Computed values

Ba2AmRuO6 (space group Fm-3m) by r2SCAN => magnetic moment at the Am site 4.85 μ_B, magnetic moment at the Ru site -1.33 μ_B, magnetic moment at the O site -0.12 μ_B